{"formula": "amorphous phase of InGaZnO4 (3 K/ps quench)", "case": "H atom (neighbours Zn at 1.64 Å (which has 3 O), In at 2.17 Å (5 O); nearest O at 2.58 and 2.75 Å) at an O vacancy holding one H (charge 0; as H on metal; the missing O was bonded to 2 In, 1 Ga and 1 Zn; nearest metals Zn at 1.9 Å, Ga at 1.9 Å, In at 2.0 Å, In at 2.4 Å and Zn at 3.2 Å)", "xc": "HSE06 on r2SCAN geometries", "remark": "a learned potential made the glass; it may ionize in a larger cell; this form is never the stable one in HSE06", "site-projected s spin magnetisation (PAW sphere) [electrons]": 0.047}